According to r2SCAN, Ti2Pd2GaBi (I-42d) has a field gradient Vzz (Ti) of 1.97 ×10²¹ V/m², a field gradient's asymmetry (Ti) of 0.88, a quadrupole coupling size (Ti) of 11.8 MHz, a highest NQR line (Ti) of 2.32 MHz, a field gradient Vzz (Ga) of -1.37 ×10²¹ V/m² and a field gradient's asymmetry (Ga) of 0.00.

According to r²SCAN+rVV10, Na7Al2Sb5 (P21/m) has a bulk over shear modulus of 1.67, a longitudinal sound speed of 3.82 km/s, a transverse sound speed of 2.20 km/s, a mean sound speed of 2.45 km/s, a Debye temperature of 244 K and a minimum lattice thermal conductivity of 0.51 W/(m K).

At the r2SCAN level, Ba2O5RbSb (Immm) shows an electrons per atom (filled shells, Rb 4p) of 6.0, a band centre from the valence band top (filled shells, Rb 4p) of -9.65 eV, an electrons per atom (filled shells, Ba 5p) of 5.9, a band centre from the valence band top (filled shells, Ba 5p) of -10.73 eV, an electrons per atom (filled shells, Sb 5s) of 0.7 and a band centre from the valence band top (filled shells, Sb 5s) of -7.31 eV.

According to r2SCAN, MgSn (Amm2) has a calculated band gap of 0.00 eV.

According to r2SCAN, CeK2Li2S4 (C2/m) has a field gradient Vzz (K) of -0.59 ×10²¹ V/m², a field gradient's asymmetry (K) of 0.31, a quadrupole coupling size (K) of 0.867 MHz, a highest NQR line (K) of 0.441 MHz, a field gradient Vzz (Li) of -0.042 ×10²¹ V/m² and a field gradient's asymmetry (Li) of 0.57.

According to r²SCAN+U, KO5SiU (C2/c) has a net moment of 0.00 μB/atom.

At the r²SCAN+U shifted to the HSE06 gap level, CrNaO8U2 (Cmmm) shows a refractive index at long wavelengths of 2.20, an electronic permittivity of 4.85, a refractive index at 589 nm of 2.29, a birefringence at long wavelengths of 0.286, a birefringence at 589 nm of 0.331 and a Abbe number of 17.

At the r2SCAN level, AsSc6Se3 (P21/m) shows a nearest neighbours (Sc–Se) of 2.60 Å and a nearest neighbours (Sc–As) of 2.73 Å.

According to r²SCAN+rVV10, HgIn2I8 (C2/m) has a mean Bader charge (Hg) of 0.53 e, a mean Bader charge (In) of 1.15 e and a mean Bader charge (I) of -0.35 e.

At the r2SCAN level, Al4MgY (Immm) shows a resistivity times mean free path along worst axis of 20.2 ×10⁻¹⁶ Ω m².

At the r2SCAN level, N2Sr (I4/mmm) shows a field gradient Vzz (Sr) of -9.88 ×10²¹ V/m², a field gradient's asymmetry (Sr) of 0.00, a quadrupole coupling size (Sr) of 72.9 MHz, a highest NQR line (Sr) of 12.1 MHz, a field gradient Vzz (N) of -0.06 ×10²¹ V/m² and a field gradient's asymmetry (N) of 0.00.

At the r2SCAN level, Ga3Ni5Si2 (Cmcm) shows an absorption of a small sphere in water (400 to 700 nm) of 18 μm²/μm³ and an absorption of a small sphere in water (700 to 1350 nm) of 6.6 μm²/μm³.